{"compound": "Ga4Al4AsSb7", "space_group": "Cm", "method": "HSE", "theoretical largest eigenvalue gap in the neighborhood of the Fermi level [eV]": 1.069, "theoretical electronic gap between occupied and empty levels [eV]": 1.069}